Computed values

reactant complex of the gas-phase protolysis Sc(MeCp)3 + CH3OH → Sc(CH3O)(MeCp)2 + MeCpH, singlet; MeCpH: 1-methylcyclopentadiene by ωB97X-D3(BJ) -> Sc–C distance (bond broken in the reaction) 2.45 Å, MBO(Sc–C) for the bond broken during the reaction 0.79, H–O distance (bond broken in the reaction) 1.00 Å, MBO(H–O) for the bond broken during the reaction 0.79, d(Sc–O) for the bond formed by the reaction 2.21 Å, MBO(Sc–O) for the bond formed during the reaction 0.40
gaseous Sc(tBu)Cl2, name: (tert-butyl)dichloroscandium by ωB97X-D3(BJ) -> center-to-ligand Sc-C separation 2.108 Å, center-to-ligand Sc-Cl separation 2.312 Å, bond angle ∠(C–Sc–Cl) 115 deg, Cl-Sc-Cl bond angle 129 deg